| crystal | system | method | tantalum-fluorine distance in the transition-state geometry, for the bond that forms [Å] | Ta–F distance at the saddle point, shorter of two bonds broken by the reaction [Å] | Ta-F distance at the transition state, a bond that the reaction breaks, longer of two [Å] | lower-bound estimate of the imaginary harmonic frequency at the transition state [cm⁻¹] |
|---|---|---|---|---|---|---|
| F-covered Ta(110) (7.3 F atoms per nm² on the terrace) | etch step *TaO + *F → TaOF(g) (the Ta is an adatom, and takes F from the terrace), 1.23 nm² surface cell | r2SCAN+rVV10 | 2.87 | 2.91 | 3.83 | 125 |